According to PBEsol (partly with r²SCAN force constants) + T-matrix and Boltzmann transport, aluminum in an interstitial position (Al_i) in c-BP (+3 charge state, 1 × 10²⁰ defects per cm³, excluding phonon scattering by free carriers) (remark: the same calculation in r2SCAN missed its lab check on dopants that give free carriers; from a small supercell, whose images affect the defect strongly) has a thermal conductivity (lattice part, 200 K) of 406 W m-1 K-1, a thermal conductivity (lattice part, 400 K) of 180 W m-1 K-1 and a thermal conductivity (lattice part, 600 K) of 125 W m-1 K-1.
According to r²SCAN + T-matrix and Boltzmann transport, Zn on C's site in 4H-SiC (space group P63mc) (4H polytype, hexagonal (h) C site, neutral, 2 unpaired electrons, 1e20 defects/cm³, averaged over directions) (remark: this method missed its lab check; leaves out scattering by the defect's spin or reorientation; may not be converged in the phonon mesh) has a thermal conductivity (lattice part, 200 K) of 198 W m-1 K-1, a thermal conductivity (lattice part, 400 K) of 98.6 W m-1 K-1 and a thermal conductivity (lattice part, 600 K) of 70.9 W m-1 K-1.
According to r²SCAN + T-matrix and Boltzmann transport, a gold dopant on a magnesium site (Au_Mg) in rock salt MgO (defect density 1e20 cm-3, +1 charge state, 2 unpaired spins, electron-phonon scattering not included) (remark: this method missed its lab check on dopants that give free carriers; the defect's scattering is probably a little low; leaves out scattering by the defect's spin or reorientation) has a thermal conductivity (lattice part, 200 K) of 49.9 W m-1 K-1, a thermal conductivity (lattice part, 400 K) of 29.0 W m-1 K-1 and a thermal conductivity (lattice part, 600 K) of 19.6 W m-1 K-1.
According to r²SCAN + T-matrix and Boltzmann transport, Au on Zn's site in ZnInGaO4 (space group R3m) (ordered model, charge +1, no free-carrier scattering, 1e20 defects/cm³, averaged over directions) (remark: this method missed its lab check on dopants that give free carriers; the defect's scattering is probably a little low; the real, disordered material conducts heat much less well) has a thermal conductivity (lattice part, 200 K) of 26.9 W m-1 K-1, a thermal conductivity (lattice part, 400 K) of 13.0 W m-1 K-1 and a thermal conductivity (lattice part, 600 K) of 8.87 W m-1 K-1.
According to r²SCAN + T-matrix and Boltzmann transport, a silicon dopant on a nitrogen site (Si_N) in cubic BN (-1 charge state, 1 × 10²⁰ defects per cm³, excluding phonon scattering by free carriers) (remark: this method missed its lab check on dopants that give free carriers; the defect's scattering is probably a little low) has a thermal conductivity (lattice part, 200 K) of 999 W m-1 K-1, a thermal conductivity (lattice part, 400 K) of 360 W m-1 K-1 and a thermal conductivity (lattice part, 600 K) of 273 W m-1 K-1.
At the r²SCAN + T-matrix and Boltzmann transport level, titanium in an interstitial position (Ti_i) in c-Si (defect density 1e20 cm-3, +1 charge state, 3 unpaired spins, electron-phonon scattering not included) (remark: this method missed its lab check on dopants that give free carriers; leaves out scattering by the defect's spin or reorientation) shows a thermal conductivity (lattice part, 200 K) of 150 W m-1 K-1, a thermal conductivity (lattice part, 400 K) of 74.8 W m-1 K-1 and a thermal conductivity (lattice part, 600 K) of 51.1 W m-1 K-1.
According to PBEsol (partly with r²SCAN force constants) + T-matrix and Boltzmann transport, a tungsten dopant on an aluminum site (W_Al) in wurtzite AlN (space group P63mc, #186) (1 × 10^20 defects per cm^3, each with charge +1 and 2 unpaired electrons, no scattering by free carriers, mean over crystal directions) (remark: the same calculation in r2SCAN missed its lab check on dopants that give free carriers; the defect's scattering is probably a little low; leaves out scattering by the defect's spin or reorientation) has a thermal conductivity (lattice part, 200 K) of 119 W m-1 K-1, a thermal conductivity (lattice part, 400 K) of 81.5 W m-1 K-1 and a thermal conductivity (lattice part, 600 K) of 61.3 W m-1 K-1.
At the PBEsol (partly with r²SCAN force constants) + T-matrix and Boltzmann transport level, As on Si's site in β-Si3N4 (space group P63/m) (charge -1, As relaxed off the site, like an interstitial beside a vacancy, no free-carrier scattering, 1e20 defects/cm³, averaged over directions) (remark: the same calculation in r2SCAN missed its lab check on dopants that give free carriers; the defect's scattering is probably a little low; may not be converged in the phonon mesh; this method makes the pure crystal's conductivity far too high) shows a thermal conductivity (lattice part, 200 K) of 94.2 W m-1 K-1, a thermal conductivity (lattice part, 400 K) of 54.1 W m-1 K-1 and a thermal conductivity (lattice part, 600 K) of 39.3 W m-1 K-1.
According to PBEsol (partly with r²SCAN force constants) + T-matrix and Boltzmann transport, lithium in an interstitial position (Li_i) in diamond (C) (-1 charge state, 1 × 10²⁰ defects per cm³, excluding phonon scattering by free carriers) (remark: the same calculation in r2SCAN missed its lab check on dopants that give free carriers; from a small supercell, whose images affect the defect strongly) has a thermal conductivity (lattice part, 200 K) of 1880 W m-1 K-1, a thermal conductivity (lattice part, 400 K) of 619 W m-1 K-1 and a thermal conductivity (lattice part, 600 K) of 464 W m-1 K-1.
At the PBEsol (partly with r²SCAN force constants) + T-matrix and Boltzmann transport level, a lithium dopant on a hafnium site (Li_Hf) in m-HfO2 (-3 charge state, 1 × 10²⁰ defects per cm³, excluding scattering by free carriers, isotropic average) (remark: the same calculation in r2SCAN missed its lab check on dopants that give free carriers; the defect's scattering is probably a little low; the host's anharmonic force constants fit less well than usual; rough, as an atom is too loosely held to be harmonic) shows a thermal conductivity (lattice part, 200 K) of 12.8 W m-1 K-1, a thermal conductivity (lattice part, 400 K) of 7.37 W m-1 K-1 and a thermal conductivity (lattice part, 600 K) of 5.36 W m-1 K-1.
According to HSE06 (partly with r²SCAN force constants) + T-matrix and Boltzmann transport, a zinc dopant on a gallium site (Zn_Ga) in beta-Ga2O3 (space group C2/m, #12) (tetrahedrally coordinated Ga site, charge state -1, free-carrier scattering neglected, defect concentration 1 × 10²⁰ cm⁻³, directionally averaged) (remark: the same calculation in r2SCAN missed its lab check on dopants that give free carriers; the defect's scattering is probably a little low) has a thermal conductivity (lattice part, 200 K) of 25.3 W m-1 K-1, a thermal conductivity (lattice part, 400 K) of 11.3 W m-1 K-1 and a thermal conductivity (lattice part, 600 K) of 7.37 W m-1 K-1.
According to PBEsol (partly with r²SCAN force constants) + T-matrix and Boltzmann transport, N on As's site in zinc-blende InAs (space group F-43m) (neutral, 1e20 defects/cm³) (remark: the same calculation in r2SCAN missed its lab check; the host's gap nearly or wholly closes in this functional) has a thermal conductivity (lattice part, 200 K) of 23.9 W m-1 K-1, a thermal conductivity (lattice part, 400 K) of 11.4 W m-1 K-1 and a thermal conductivity (lattice part, 600 K) of 7.22 W m-1 K-1.
At the r²SCAN + T-matrix and Boltzmann transport level, hydrogen in an interstitial position (H_i) in AlSb (space group F-43m, #216) (-1 charge state, 1 × 10²⁰ defects per cm³, excluding phonon scattering by free carriers) (remark: this method missed its lab check on dopants that give free carriers; the defect's scattering is probably a little low) shows a thermal conductivity (lattice part, 200 K) of 37.6 W m-1 K-1, a thermal conductivity (lattice part, 400 K) of 21.8 W m-1 K-1 and a thermal conductivity (lattice part, 600 K) of 15.6 W m-1 K-1.
According to r²SCAN + T-matrix and Boltzmann transport, a nitrogen dopant on an oxygen site (N_O) in alpha-Al2O3 (space group R-3c, #167) (1E20 defects/cm3 of charge +5, N shifted off its lattice site (interstitial-like, adjacent vacancy), no phonon scattering by carriers, direction-averaged) (remark: this method missed its lab check on dopants that give free carriers; the defect's scattering is probably a little low) has a thermal conductivity (lattice part, 200 K) of 40.4 W m-1 K-1, a thermal conductivity (lattice part, 400 K) of 19.4 W m-1 K-1 and a thermal conductivity (lattice part, 600 K) of 13.7 W m-1 K-1.
According to r²SCAN + T-matrix and Boltzmann transport, a boron dopant on an aluminum site (B_Al) in zinc blende AlP (space group F-43m, #216) (neutral, defect concentration 1 × 10²⁰ cm⁻³) (remark: this method missed its lab check) has a thermal conductivity (lattice part, 200 K) of 110 W m-1 K-1, a thermal conductivity (lattice part, 400 K) of 52.6 W m-1 K-1 and a thermal conductivity (lattice part, 600 K) of 35.1 W m-1 K-1.
At the r²SCAN + T-matrix and Boltzmann transport level, a fluorine dopant on a phosphorus site (F_P) in zinc blende GaP (defect charge +2, F in a relaxed off-site position, scattering by free carriers excluded, 1e20 defects per cm³) (remark: this method missed its lab check on dopants that give free carriers; the defect's scattering is probably a little low) shows a thermal conductivity (lattice part, 200 K) of 39.8 W m-1 K-1, a thermal conductivity (lattice part, 400 K) of 23.1 W m-1 K-1 and a thermal conductivity (lattice part, 600 K) of 17.0 W m-1 K-1.
According to PBEsol (partly with r²SCAN force constants) + T-matrix and Boltzmann transport, a manganese dopant on an indium site (Mn_In) in zinc blende InP (defect density 1e20 cm-3, -1 charge state, 5 unpaired spins, electron-phonon scattering not included) (remark: the same calculation in r2SCAN missed its lab check on dopants that give free carriers; the defect's scattering is probably a little low; leaves out scattering by the defect's spin or reorientation; the change in the bonds probably reaches beyond the atoms calculated) has a thermal conductivity (lattice part, 200 K) of 41.9 W m-1 K-1, a thermal conductivity (lattice part, 400 K) of 21.8 W m-1 K-1 and a thermal conductivity (lattice part, 600 K) of 14.0 W m-1 K-1.
At the PBEsol (partly with r²SCAN force constants) + T-matrix and Boltzmann transport level, interstitial H in monoclinic ZrO2 (space group P21/c) (charge +1, no free-carrier scattering, 1e20 defects/cm³, averaged over directions) (remark: the same calculation in r2SCAN missed its lab check on dopants that give free carriers; the defect's scattering is probably a little low; the host's anharmonic force constants fit less well than usual) shows a thermal conductivity (lattice part, 200 K) of 16.5 W m-1 K-1, a thermal conductivity (lattice part, 400 K) of 7.69 W m-1 K-1 and a thermal conductivity (lattice part, 600 K) of 5.29 W m-1 K-1.
According to HSE06 (partly with r²SCAN force constants) + T-matrix and Boltzmann transport, Si on As's site in zinc-blende AlAs (space group F-43m) (charge -1, no free-carrier scattering, 1e20 defects/cm³) (remark: the same calculation in r2SCAN missed its lab check on dopants that give free carriers; the defect's scattering is probably a little low) has a thermal conductivity (lattice part, 200 K) of 94.8 W m-1 K-1, a thermal conductivity (lattice part, 400 K) of 49.2 W m-1 K-1 and a thermal conductivity (lattice part, 600 K) of 32.5 W m-1 K-1.
According to r²SCAN + T-matrix and Boltzmann transport, a vacancy on N's site in wurtzite GaN (space group P63mc) (charge +1, no free-carrier scattering, 1e20 defects/cm³, averaged over directions) (remark: this method missed its lab check on dopants that give free carriers; the defect's scattering is probably a little low; a lower structure may have been missed; this charge state may not be the stable one) has a thermal conductivity (lattice part, 200 K) of 134 W m-1 K-1, a thermal conductivity (lattice part, 400 K) of 74.4 W m-1 K-1 and a thermal conductivity (lattice part, 600 K) of 54.7 W m-1 K-1.
According to r²SCAN + T-matrix and Boltzmann transport, a cadmium dopant on a gallium site (Cd_Ga) in zinc blende GaAs (space group F-43m, #216) (-1 charge state, 1 × 10²⁰ defects per cm³, excluding phonon scattering by free carriers) (remark: this method missed its lab check on dopants that give free carriers; the defect's scattering is probably a little low) has a thermal conductivity (lattice part, 200 K) of 38.5 W m-1 K-1, a thermal conductivity (lattice part, 400 K) of 20.8 W m-1 K-1 and a thermal conductivity (lattice part, 600 K) of 14.3 W m-1 K-1.
At the r²SCAN + T-matrix and Boltzmann transport level, a phosphorus dopant on a zinc site (P_Zn) in wurtzite ZnO (+3 charge state, 1 × 10²⁰ defects per cm³, excluding scattering by free carriers, isotropic average) (remark: this method missed its lab check on dopants that give free carriers; the defect's scattering is probably a little low) shows a thermal conductivity (lattice part, 200 K) of 32.4 W m-1 K-1, a thermal conductivity (lattice part, 400 K) of 18.1 W m-1 K-1 and a thermal conductivity (lattice part, 600 K) of 12.7 W m-1 K-1.
At the r²SCAN + T-matrix and Boltzmann transport level, an arsenic dopant on a germanium site (As_Ge) in rutile GeO2 (space group P42/mnm, #136) (+1 charge state, 1 × 10²⁰ defects per cm³, excluding scattering by free carriers, isotropic average) (remark: this method missed its lab check on dopants that give free carriers; the defect's scattering is probably a little low; the change in the bonds probably reaches beyond the atoms calculated) shows a thermal conductivity (lattice part, 200 K) of 89.9 W m-1 K-1, a thermal conductivity (lattice part, 400 K) of 36.0 W m-1 K-1 and a thermal conductivity (lattice part, 600 K) of 22.6 W m-1 K-1.
At the HSE06 (partly with r²SCAN force constants) + T-matrix and Boltzmann transport level, a beryllium dopant on a germanium site (Be_Ge) in zinc blende GeSi (ordered host, 1×10²⁰ defects per cm³ in charge state -2, excluding free-carrier scattering) (remark: the same calculation in r2SCAN missed its lab check on dopants that give free carriers; from a small supercell, whose images affect the defect strongly; the real, disordered material conducts heat much less well) shows a thermal conductivity (lattice part, 200 K) of 116 W m-1 K-1, a thermal conductivity (lattice part, 400 K) of 65.1 W m-1 K-1 and a thermal conductivity (lattice part, 600 K) of 46.5 W m-1 K-1.